Simulation summary

Within DFT (LDA), yttrium niobium iridium antimonide (YNbIr$_2$Sb$_2$) [Pmn2$_1$] is found to have an electron effective mass m* of 0.70 m_0. Within DFT-r2SCAN, AlGa$_4$P$_4$Sb [Cm] is found to have an electron effective mass m* of 0.27 m_0. BrF$_2$KPb [Cmcm] was studied in DFT (LDA), where its electron effective mass m* equals 0.90 m_0. Within DFT-r2SCAN, magnesium mercury zinc telluride (MgHgZn$_2$Te$_4$) [I$\bar{4}$] is found to have an electron effective mass m* of 0.11 m_0. zircon-type ScAsO4 [I41/amd] was studied in DFT-r2SCAN, where its electron effective mass m* equals 0.55 m_0. Within DFT (LDA), BO$_3$Sb [P$\bar{1}$] is found to have an electron effective mass m* of 1.42 m_0. indium aluminum sulfide (InAlS$_2$) [C2] was studied in DFT-PBEsol (remark: doubtful), where its electron effective mass m* equals 0.39 m_0. Within r²SCAN-L, RbK2OCl [P4/mbm] is found to have an electron effective mass m* of 0.41 m_0. O$_4$SiSr$_2$ [Fddd] was studied in DFT-r2SCAN, where its electron effective mass m* equals 0.43 m_0. Cu3Al3SiSe8 [P-4] was studied in DFT-PBEsol, where its electron effective mass m* equals 0.16 m_0. HgZn2Se3 [Cc] was studied in DFT-PBEsol, where its electron effective mass m* equals 0.04 m_0. Within SCAN+rVV10, Cd$_3$Mg$_2$S$_3$Te$_2$ [R3m] is found to have an electron effective mass m* of 0.17 m_0. Within DFT-r2SCAN, cadmium lead tantalum oxide (Cd$_3$PbTa$_4$O$_{14}$) [R$\bar{3}$m] is found to have an electron effective mass m* of 0.71 m_0. Within r²SCAN+rVV10, Ag$_2$O$_6$TeZn$_2$ [C2/m] is found to have an electron effective mass m* of 0.45 m_0. lithium barium bismuth oxide (LiBa$_4$Bi$_3$O$_{12}$) [Im$\bar{3}$m] was studied in TASK, where its electron effective mass m* equals 0.41 m_0. Rb4Mg4BiAs3 [I4mm] was studied in DFT-PBEsol, where its electron effective mass m* equals 0.11 m_0.